Formula, Symmetry, Case, Theory, Remark, Result
Sn3GeSi2, Imm2, -, DFT (LDA), -, volume per atom 26.2 Å^3/atom
Ba3Mg4O7, Immm, -, DFT (PBEsol), without LO-TO splitting, top zone-centre optical mode 615 cm⁻¹
CsK2Br3, Immm, -, rev-vdW-DF2, without LO-TO splitting, top zone-centre optical mode 124 cm⁻¹
LaYMo2N6, Amm2, -0.75% biaxial strain in the (010) plane, DFT (r2SCAN), -, lowest optical phonon frequency at Γ (imaginary shown as negative) 87.03 cm⁻¹
YSc2S3, P-3m1, -, DFT (r2SCAN), -, theoretical band gap 0.00 eV
CsRbAu2Te2Se4, C2, +0.5% uniaxial strain along [100], TASK, -, theoretical smallest direct gap 2.034 eV
Ba2IrNiO6, Fm-3m, +1% biaxial strain in the (001) plane, hybrid DFT (HSE06), -, calculated density 7.875 g/cm³; ⟨d_NN⟩ 2.123 Å
Sr5Se2S2Te, Cm, -, DFT (PBEsol), doubtful, average electron effective mass 0.38 m_e